Within r2SCAN, Zn at the (10-12)[1-210] symmetric tilt grain boundary in hcp Ru (substituting on the most open Ru site, one solute atom per 0.69 nm²) (remark: this method missed its lab check) is found to have a solute segregation energy, referenced to a substitutional site in bulk Ru (negative values favour segregation) of -0.23 eV.